Simulation summary

- InGaZnO4 (P2/m), Rh on Ga's site, Ga and Zn ordered in rows, charge +1, spin 1/2, about Cs symmetry, nucleus: Ga with 5 O at 1.85 to 2.19 Å, 3.4 Å from the atom with the most spin, mean of 2 alike: r²SCAN on HSE06 geometries (remark: the isotropic part lacks core polarization; in a test radical the isotropic part was over 25% off the all-electron value) Fermi contact term for ⁶⁹Ga 79.1 MHz, axial hyperfine coupling constant b of ⁶⁹Ga (with A∥ = a + 2b) 6.20 MHz
- wurtzite gallium(III) nitride (#186), Ti at an interstitial site (Ti_i), charge +3, spin 1/2, about Cs symmetry, nucleus: Ga with 4 N at 1.93 to 2.05 Å, 4.2 Å from the atom with the most spin, mean of 2 alike: HSE06 (remark: the isotropic part lacks core polarization) Fermi contact term for ⁶⁹Ga -4.96 MHz, axial hyperfine coupling constant b of ⁶⁹Ga (with A∥ = a + 2b) -0.45 MHz
- β-gallium(III) oxide (#12), complex of a Ga vacancy and H at an interstitial site (V_Ga–H_i), charge -1, spin 1/2, on the Ga site with 4 O at a mean 1.84 Å, about Cs symmetry, nucleus: Ga with 6 O at 1.95 to 2.05 Å, part of the defect, 3.66 Å from the atom with the most spin: PBEsol on HSE06 geometries (remark: the isotropic part lacks core polarization) Fermi contact term for ⁶⁹Ga -10.8 MHz, axial hyperfine coupling constant b of ⁶⁹Ga (with A∥ = a + 2b) 0.38 MHz
- zinc blende gallium(III) arsenide (#216), complex of an As vacancy and a Ga vacancy (V_As–V_Ga), charge +1, spin 1/2, about Cs symmetry, nucleus: Ga with 4 As at 2.41 to 2.51 Å, 4.6 Å from the atom with the most spin, mean of 2 alike: r²SCAN on HSE06 geometries (remark: sensitive to the k-mesh; rough, as it's sensitive to the k-mesh; the isotropic part lacks core polarization; in a test radical the isotropic part was over 25% off the all-electron value) Fermi contact term for ⁶⁹Ga -15.2 MHz, axial hyperfine coupling constant b of ⁶⁹Ga (with A∥ = a + 2b) -0.49 MHz